1. Ca2V2O7 (space group P-1), (001) surface: r²SCAN surface energy 0.6 J/m²